{"formula": "TaVCSn", "sg": "Pmm2", "xc": "DFT (PBE)", "ρ [g/cm3]": 8.614, "average nearest-neighbor distance ⟨d_NN⟩ [angstrom]": 2.186, "lattice parameter a [angstrom]": 3.004, "b [angstrom]": 3.112, "c lattice constant [angstrom]": 7.477, "⟨d⟩ from the Ta site to its 2 NNs [angstrom]": 2.722}